A (011)-oriented surface of Tb2Co2Al (Immm) was studied in r²SCAN, where its work function equals 2.96 eV. A (010)-oriented surface of MgHg2Te3 (Cc) was studied in r²SCAN (remark: on (010), next to Hg and Te), where its barrier to splitting adsorbed H2 in r2SCAN equals 1.27 eV, its barrier to splitting gaseous H2 in r2SCAN equals 1.191 eV, its energy of H2's fragments side by side in r2SCAN equals 0.90 eV and its transition-state energy for splitting H2 in r2SCAN equals 1.19 eV. Lu3Fe2Ge7 (Cmmm) was studied in r²SCAN, where its bulk modulus equals 93 GPa. Within r²SCAN+rVV10, the (210) surface of K2AgBiCl6 (Fm-3m) (remark: perhaps lowered by a distortion) is found to have a surface energy of 0.20 J/m2. LiNi2Se2 (P-3m1) was studied in r²SCAN, where its shear modulus equals 21 GPa and its Young's modulus equals 57 GPa. CuAl7 (Fm-3m) was studied in r²SCAN, where its formation energy equals -0.01 eV/atom. Within r²SCAN, K2Ti4O9 (C2/m) is found to have an electronic permittivity by r2SCAN of 4.11. Within the study of a defect in HSE06 (with r²SCAN+rVV10's lattice and size correction), interstitial Si in Sn2WO5 (P21/c) is found to have a defect's donor level by HSE06, below the conduction-band bottom of 0.39 eV and a defect's deepest level by HSE06, from the nearer band edge of 1.11 eV. Within r²SCAN, CrGa4 (Im-3m) is found to have a formation energy of -0.10 eV/atom. Within r²SCAN+U+rVV10, NiSb2O4 (P42/mbc) is found to have a largest atomic moment of 1.70 μB, a magnetisation of 0.00 T and a lead of parallel spins over the best other order of -7 meV per magnetic atom. Cs2ZnBr4 (Pnma) was studied in NEVPT2, where its energy of Co²⁺'s ⁴T1(F) band equals 0.724 eV and its energy of Co²⁺'s ⁴T1(P) band equals 2.31 eV. Within r²SCAN+rVV10, Ga4Sb2S9 (P21/m) is found to have a volume of 21.6 Å³/atom.